When tetragonal Bi2Sc3Te [I4/mmm] is calculated with r2SCAN, the E_form is -1.00 eV per atom.